1. α-cristobalite SiO2(101) with 4.9 F per nm², then modified (added HF: 4.9 per nm²), recoil ejection of HF from the surface, kick along the outward normal to the group HF as a whole, which has no covalent bonds to the surface and whose F lies 1.21 Å below the highest atom, 1.63 nm² cell at 0 K, one trajectory after a recoil of 1.106 eV: r²SCAN molecular dynamics (remark: may be off, as the trajectory didn't conserve energy well) sphere-integrated magnetic moment on the HF fragment after 16.3 fs 0.00 μB, sphere-integrated magnetic moment on the HF fragment after 32.8 fs 0.00 μB, sphere-integrated magnetic moment on the HF fragment after 49.3 fs 0.00 μB, sphere-integrated magnetic moment on the HF fragment after 68.8 fs 0.00 μB, sphere-integrated magnetic moment on the HF fragment after 92.8 fs 0.00 μB, sphere-integrated magnetic moment on the HF fragment after 119.8 fs 0.00 μB